Simulation summary

When the Al_{Si}–In_{Si} pair in diamond cubic silicon [Fd-3m] (charge -1, spin 1/2, about C3v symmetry, nucleus: Si with 3 Si at 2.34 to 2.35 Å and 1 Al at 2.39 Å, 2.39 Å from the atom with the most spin, mean of 3 alike) is calculated with r2SCAN on HSE06 geometries, the net spin on the atom (in its Voronoi cell) is 0.024 electrons.
We ran HSE06 on the O_{C}–v_{Si} pair in 4H-silicon carbide (4H polytype, charge -1, spin 1/2, on the hexagonal site of C and the quasi-cubic site of Si, about C1 symmetry, nucleus: Si with 4 C at 1.83 to 1.90 Å, 1.83 Å from the atom with the most spin) and found that its net spin on the atom (in its Voronoi cell) is 0.009 electrons, its net s spin on the atom (in its PAW sphere) is -0.004 electrons, its net p spin on the atom (in its PAW sphere) is -0.008 electrons and its net d spin on the atom (in its PAW sphere) is 0.011 electrons.
We ran HSE06 on an Al_{Hf} center in HfO2 (hafnium oxide) [Pca21] (charge +1, spin 1, about C1 symmetry, nucleus: Hf with 7 O at 2.08 to 2.22 Å, 2.16 Å from the atom with the most spin) (remark: a lower, rearranged state exists; the electron may be partly the host's own) and found that its net spin on the atom (in its Voronoi cell) is -0.012 electrons, its net s spin on the atom (in its PAW sphere) is -0.001 electrons, its net p spin on the atom (in its PAW sphere) is -0.001 electrons and its net d spin on the atom (in its PAW sphere) is -0.011 electrons.